First-principles data

LaOCl(001) on top of PrOI(001) by r2SCAN+rVV10 → work of separation 0.367 J/m2, smallest cross-interface atomic separation 3.78 Å, interfacial dipole 0.451 eV
SrTiO3(100) on top of Ge(110), coincidence cell 3 by r2SCAN+rVV10 → work of separation 0.592 J/m2, smallest cross-interface atomic separation 1.93 Å, interfacial dipole -0.660 eV
B18 Os1 Re5 Sc1 Ti14 [Pm] by r2SCAN → r²SCAN adhesion energy per unit area on copper (111) 3.62 J/m2, r2SCAN wetting ratio with Cu(111) 1.15
Pt3Ta–amorphous Al2O3 interface by r2SCAN with HSE06 band edges (remark: a learned potential made the glass; doubtful) → Schottky barrier Φp 3.73 eV
Fm-3m ZrN(100) on F-43m ZnS(100), fit 2 by r2SCAN+rVV10 (remark: this method failed a lab check: work of separation) → work of separation 1.09 J/m2
film of Zn2SnO4(100) [spinel (110)] on SiB3(010) by r2SCAN+rVV10 with HSE06 band edges → valence-band edge of Zn2SnO4 above that of SiB3 -1.89 eV, conduction-band edge of Zn2SnO4 above that of SiB3 -1.26 eV
Sc6Sn2N [Fm-3m] by r2SCAN → maximum local moment m_max 0.34 Bohr magnetons, magnetic polarization J 0.29 T, absolute spin polarisation at the Fermi level 58 %, energy of the lowest non-ferromagnetic order relative to the ferromagnetic state 16 meV per magnetic atom
Hf3 Li1 Re2 [P-3m1] by r2SCAN → theoretical density 14.54 g/cm^3, energy relative to the most stable decomposition products 33 meV per atom, energy of cohesion 6.18 eV atom⁻¹, electronic density of states at the Fermi level N(EF) 0.58 per eV per atom
As16 B2 Be3 Ga8 Ge1 Si2 [P1] by G0W0 from r2SCAN (with r2SCAN's spin-orbit coupling added) → calculated minimum direct band gap (G0W0+SOC) 1.47 eV, calculated difference between the direct and fundamental band gaps (G0W0+SOC) 0.00 eV
Sb deposited on InGaP2(110) by r2SCAN → energy per unit interface area 0.591 J/m2
Fm-3m Rb2Te(111) on P63/m Ba4Ta2O9(0001) by r2SCAN+rVV10 with HSE06 band edges → valence-band edge of Rb2Te above that of Ba4Ta2O9 0.681 eV, conduction-band edge of Rb2Te above that of Ba4Ta2O9 -2.40 eV
amorphous BeSiO3 on GaN by r2SCAN with hybrid band edges (remark: a learned potential made the glass) → valence-band offset ΔEv (barrier for holes) 1.53 eV
Pm-3m TbHg(100) on Fm-3m KF(100) by r2SCAN+rVV10 → smallest cross-interface atomic separation 2.35 Å, interfacial dipole 3.71 eV
Ni2Ge deposited on Ga2AsSb(110) by r2SCAN with HSE06 band edges (remark: this method failed a lab check: a barrier's change between two contacts on one III–V crystal; this method failed a lab check: a barrier's change between two nitrides or other such compounds on Si or Ge) → Schottky barrier Φn 0.0828 eV, Schottky barrier Φp 0.329 eV
Pm-3m ScF3(110) on F-43m ZnSe(110) by r2SCAN+rVV10 with HSE06 band edges → valence-band edge of ScF3 above that of ZnSe -5.10 eV, conduction-band edge of ScF3 above that of ZnSe 1.35 eV
rhombohedral CuAlO2(01-12) covered by Ni3Se2(10-11) by r2SCAN+rVV10 with HSE06 band edges (remark: this method failed a lab check: a barrier's change between two metals on one substrate) → Schottky barrier Φn 1.82 eV, Schottky barrier Φp 1.67 eV
LaYO3(100) on top of AgAlS2(101) by r2SCAN+rVV10 → work of separation 1.60 J/m2, smallest cross-interface atomic separation 1.73 Å, interfacial dipole -2.00 eV
film of SrY2O4(001) on cubic C(110) by r2SCAN+rVV10 with HSE06 band edges → valence-band edge of SrY2O4 above that of C -0.885 eV, conduction-band edge of SrY2O4 above that of C -0.889 eV
film of LaOS(201) on MgO(100) by r2SCAN+rVV10 with HSE06 band edges → valence-band edge of LaOS above that of MgO 1.67 eV, conduction-band edge of LaOS above that of MgO -2.51 eV
film of Nb(110) on wurtzite-type BeO(10−10) by r2SCAN+rVV10 → interlayer distance at the interface 2.37 Å
TiN(100) on top of Ba2Nb5O9(001) by r2SCAN+rVV10 → work of separation 2.57 J/m2, smallest cross-interface atomic separation 2.10 Å, contact potential difference (CPD) -0.321 eV
Imm2 SrSi6N8(100) on R-3c Ga2O3(10-11) by r2SCAN+rVV10 with HSE06 band edges → valence-band edge of SrSi6N8 above that of Ga2O3 2.29 eV, conduction-band edge of SrSi6N8 above that of Ga2O3 2.10 eV
Pt3Hf–amorphous ZrO2 interface by r2SCAN (remark: a learned potential made the glass; this method failed a lab check: effective work function on HfO₂) → effective work function 4.64 eV
Fm-3m KBr(100) on P-4m2 HgCdTe2(001) [zincblende (100)] by r2SCAN+rVV10 → work of separation 0.261 J/m2, smallest cross-interface atomic separation 3.53 Å, interfacial dipole -0.763 eV
film of PbF2(111) on WS2(0001) by r2SCAN+rVV10 with HSE06 band edges → valence-band edge of PbF2 above that of WS2 -1.88 eV, conduction-band edge of PbF2 above that of WS2 2.04 eV
film of NaBr(100) on Cu2CdGeTe4(001) by r2SCAN+rVV10 with HSE06 band edges → valence-band edge of NaBr above that of Cu2CdGeTe4 -2.69 eV, conduction-band edge of NaBr above that of Cu2CdGeTe4 2.12 eV
film of Sr(111) on N-terminated ε-Fe2N-type Ta2N(−12−11) by r2SCAN+rVV10 → work of separation 1.73 J/m2, contact angle 0 deg, interlayer distance at the interface 1.72 Å
BaO(100) on top of BaMgF4(010) by r2SCAN+rVV10 → work of separation 0.470 J/m2, smallest cross-interface atomic separation 2.56 Å, interfacial dipole -0.844 eV
PdCoO2(0001) on top of rhombohedral Al2O3(0001) by r2SCAN+rVV10 → smallest cross-interface atomic separation 2.29 Å, interfacial dipole 1.58 eV
Ni(111) on top of AlN(0001)A by r2SCAN+rVV10 → smallest cross-interface atomic separation 1.75 Å, interfacial dipole -0.365 eV
B12 Be1 N2 [C2/c] by HSE06 → calculated bandgap energy 3.32 eV
MoSi2(110)/single-layer InSe by r2SCAN+rVV10 with HSE06 band edges (remark: this method failed a lab check: a barrier's change between two contacts, against spectra) → Schottky barrier Φn 0.232 eV, Schottky barrier Φp 2.18 eV